Calculated properties

- capacitor stack at 0 V (film: wurtzite AlN (0001), both electrodes: Ru (0001)), 16 cation planes thick, hcp Ru strained to fit the film, abrupt single-domain model, planes counted from the interface that the polarization points away from: r2SCAN+rVV10 (remark: not checked against measurements) N(E_F) in cation plane 13 2.5e-05 per eV per cation, N(E_F) in cation plane 14 0.00036 per eV per cation, N(E_F) in cation plane 15 0.0035 per eV per cation, N(E_F) in cation plane 16 0.010 per eV per cation